Calculated properties

Q: What does Stillinger-Weber (force field) give for ordered ZnSe$_{0.625}$Te$_{0.375}$ (P3m1, no. 156)?
A: The K$_{0}$ is 76 GPa.

Q: What does PET-MAD-S 1.6 (machine-learned potential) give for ordered Sc$_{0.5}$Al$_{0.5}$N (P$\bar{4}$m2, no. 115) (at 1.5 GPa)?
A: The cell volume per atom is 12 Å³/atom.

Q: What does GGA-PBEsol give for Na2PbCl4 (Cmmm)?
A: The min. optical phonon freq. at Γ (imag. as negative) is 40.83 cm⁻¹, the direction-averaged optical dielectric constant is 3.111 and the long-wavelength index of refraction (isotropic average) is 1.764.

Task: estimate the GGA-PBEsol result for PdK$_{2}$Cl$_{3}$Br (Amm2, no. 38).
Answer: ΔE$_{f}$ -1.4 eV atom⁻¹